{"formula": "HI* → H* + I* on PF3-precovered Ru(0001) (2.9 PF3/nm²)", "case": "lateral cell area: 1.02 nm²", "xc": "harmonic transition-state theory on rev-vdW-DF2", "remark": "this method missed its lab check on clean surfaces' barriers; any barrier to entering the layer is left out; the saddle is mainly another motion than the bond's breaking", "log10(sr) at 300 °C, with sr the reactive sticking coefficient without blocking by the layer": 0.0}
{"formula": "the reaction SiCl4* → SiCl3* + Cl* on Si-terminated PtSi(011) (axes b < a < c) precovered with 5.7 Cl per nm²", "case": "1.58 nm² cell", "xc": "harmonic transition-state theory on optB88-vdW//rev-vdW-DF2", "remark": "the same calculation in rev-vdW-DF2 missed its lab check on clean surfaces' barriers; the barrier may be too high, as the path starts above the reactants' lowest state; the saddle has no imaginary mode on a rigid slab; the layer rearranges into a higher form than its reference, and a lower one may exist; may be too fast, as any rise to the separated fragments isn't counted", "log10(sr) at 300 °C, with sr the reactive sticking coefficient without blocking by the layer": -19.2}
{"formula": "decomposition of surface-bound N2H4 to surface-bound NH2NH and H on Mo(110) with 1.8 coadsorbed CH2CHCHCH2 per nm²", "case": "lateral cell area: 1.12 nm²", "xc": "harmonic transition-state theory on RPBE//rev-vdW-DF2", "remark": "the layer has a lower arrangement that the search missed; any barrier to entering the layer is left out", "log10(sr) at 300 °C, with sr the reactive sticking coefficient without blocking by the layer": -3.3}
{"formula": "elementary step RhCl(CO)2* → Rh(CO)2* + Cl* on Si-covered Rh(211) with 3.7 preadsorbed Si atoms per nm²", "case": "lateral cell area: 1.07 nm²", "xc": "harmonic transition-state theory on r2SCAN+rVV10//rev-vdW-DF2", "remark": "the same calculation in rev-vdW-DF2 missed its lab check on clean surfaces' barriers; no saddle, as the path falls straight to the products; the slab's lower magnetic state isn't used; may be too fast, as any rise to the separated fragments isn't counted", "log10 γ at 300 °C, γ = reaction probability per gas-surface collision": 0.0}
{"formula": "Co(CH2CHCH2)(CO)3* dissociation to Co(CH2CHCH)(CO)3* and H* on the Co/Si-terminated CoSi(100) surface at a preadsorbed I coverage of 5.1 nm⁻²", "case": "lateral cell area: 1.56 nm²", "xc": "harmonic transition-state theory on RPBE//rev-vdW-DF2", "remark": "may be too fast, as any rise to the separated fragments isn't counted", "log10(sr) at 300 °C, with sr the reactive sticking coefficient without blocking by the layer": -42.1}
{"formula": "reaction Ir(acac)3* → Ir(CH3C(O)CC(CH3)O)(acac)2* + H* on Ir(211) precovered with 5.5 O per nm²", "case": "1.82 nm² cell, acac: acetylacetonate", "xc": "harmonic transition-state theory on r2SCAN+rVV10//rev-vdW-DF2", "remark": "the same calculation in rev-vdW-DF2 missed its lab check on clean surfaces' barriers; the layer rearranges into a higher form than its reference, and a lower one may exist; the search may have missed a lower arrangement of the layer; any barrier to entering the layer is left out; may be too fast, as any rise to the separated fragments isn't counted", "log10(sr) at 300 °C, with sr the reactive sticking coefficient without blocking by the layer": 0.0}
{"formula": "decomposition of adsorbed Al(CH3)2Cl to adsorbed Al(CH3)Cl and CH3 over Al/Rh-terminated RhAl(110) with 15.8 preadsorbed rhodium atoms per square nanometer", "case": "lateral cell area: 1.01 nm²", "xc": "harmonic transition-state theory on rev-vdW-DF2", "remark": "this method missed its lab check on clean surfaces' barriers; no saddle, as the path falls straight to the products; may be too fast, as any rise to the separated fragments isn't counted", "log10 γ at 300 °C, γ = reaction probability per gas-surface collision": 0.0}
{"formula": "reaction Cu(hfac)(cod)* → Cu(hfac)* + cod* on Al-terminated θ-CuAl2(001) precovered with 13.7 H per nm²", "case": "1.83 nm² cell, cod: 1,5-cyclooctadiene, hfac: hexafluoroacetylacetonate", "xc": "harmonic transition-state theory on optB88-vdW//rev-vdW-DF2", "remark": "the same calculation in rev-vdW-DF2 missed its lab check on clean surfaces' barriers; the barrier may be too high, as the path starts above the reactants' lowest state; the surface itself rearranges; the layer rearranges into a higher form than its reference, and a lower one may exist; may include a further rebuilding of the surface; the path may rise further; any barrier to entering the layer is left out; only an estimate, as no saddle converged; may be too fast, as any rise to the separated fragments isn't counted; further bonds break past the saddle", "log10(sr) at 300 °C, with sr the reactive sticking coefficient without blocking by the layer": 0.0}
{"formula": "reaction Ni(iPr-dad)2* → Ni(iPr-dad)* + iPr-dad* on Al/Ni-terminated NiAl(110) precovered with 21.9 Ni per nm²", "case": "1.64 nm² cell, iPr-dad: 1,4-diisopropyl-1,4-diazabutadiene", "xc": "harmonic transition-state theory on r2SCAN+rVV10//rev-vdW-DF2", "remark": "the same calculation in rev-vdW-DF2 missed its lab check on clean surfaces' barriers; the barrier may be far too high, as the path may not begin at the reactant's lowest pose; may include the slab's own magnetism; the program warned about an electronic state; DFT didn't follow the whole path; may be too fast, as any rise to the separated fragments isn't counted", "log10 γ at 300 °C, γ = reaction probability per gas-surface collision": 0.0}
{"formula": "surface reaction SiH3Cl_ad → SiH2Cl_ad + H_ad on Si-terminated WSi2(112) (tetragonal phase) in the presence of 6.4 coadsorbed Br per nm²", "case": "lateral cell area: 1.24 nm²", "xc": "harmonic transition-state theory on rev-vdW-DF2", "remark": "this method missed its lab check on clean surfaces' barriers; the layer has a lower arrangement that the search missed; the surface itself rearranges; the layer rearranges into a higher form than its reference, and a lower one may exist", "log10(sr) at 300 °C, with sr the reactive sticking coefficient without blocking by the layer": -11.2}
{"formula": "the reaction Ti(CH3)Cl3* → Ti(CH3)Cl2* + Cl* on Al-terminated Al3Ti(110) precovered with 7.1 CH3 per nm²", "case": "1.4 nm² cell", "xc": "harmonic transition-state theory on rev-vdW-DF2", "remark": "this method missed its lab check on clean surfaces' barriers; the layer has a lower arrangement that the search missed; the surface itself rearranges; the layer rearranges into a higher form than its reference, and a lower one may exist; the search may have missed a lower arrangement of the layer; the layer is metastable; a lower path may have been missed; only an estimate, as no saddle converged; may be too fast, as any rise to the separated fragments isn't counted", "log10(sr) at 300 °C, with sr the reactive sticking coefficient without blocking by the layer": -16.1}
{"formula": "Al–(Me-amd) bond cleavage in Al(Me-amd)(CH3)2* on Cu(111), giving Al(CH3)2* + Me-amd*", "case": "Me-amd: N,N'-dimethylacetamidinate", "xc": "harmonic transition-state theory on optB88-vdW//rev-vdW-DF2", "remark": "the same calculation in rev-vdW-DF2 missed its lab check on barriers", "log10 γ at 300 °C, γ = reaction probability per gas-surface collision": -1.6}
{"formula": "SiHCl3* → SiHCl2* + Cl* elementary reaction on Si-terminated TaSi2 ((10-12) facet) with an Cl precoverage of 7.9 per nm²", "case": "lateral cell area: 1.53 nm²", "xc": "harmonic transition-state theory on optB88-vdW//rev-vdW-DF2", "remark": "the same calculation in rev-vdW-DF2 missed its lab check on clean surfaces' barriers; the layer has a lower arrangement that the search missed; the surface itself rearranges; counts from the reactant's rearranged layer; the top may be too high, as its layer is in a higher form than the reactant's; may include a further rebuilding of the surface; may be too fast, as any rise to the separated fragments isn't counted", "log10(sr) at 300 °C, with sr the reactive sticking coefficient without blocking by the layer": -16.7}
{"formula": "reaction Ni(dmap)2* → Ni(dmap)* + dmap* on Ni/Si-terminated NiSi(111) precovered with 2.6 N(CH3)2 per nm²", "case": "1.54 nm² cell, dmap: 1-dimethylamino-2-propoxide", "xc": "harmonic transition-state theory on RPBE//rev-vdW-DF2", "remark": "the layer rearranges into a higher form than its reference, and a lower one may exist; any barrier to entering the layer is left out; may be too fast, as any rise to the separated fragments isn't counted", "log10(sr) at 300 °C, with sr the reactive sticking coefficient without blocking by the layer": -11.2}
{"formula": "HF* dissociation to F* + H* on F-precovered (17.7 nm⁻²) Si-terminated Mo3Si(110)", "case": "lateral cell area: 1.35 nm²", "xc": "harmonic transition-state theory on RPBE//rev-vdW-DF2", "remark": "the barrier may be too high, as the path starts above the reactants' lowest state; the surface itself rearranges; the layer rearranges into a higher form than its reference, and a lower one may exist", "log10(sr) at 300 °C, with sr the reactive sticking coefficient without blocking by the layer": -23.8}